DFT results

formula; space group; functional; result
Ca₂SiGeO₆; Fm3̄m; rigid-ion Morse (force field); bulk modulus 224 GPa
Sr₂CdO₂Br₂; C2/m; GGA-PBEsol; static permittivity 11.8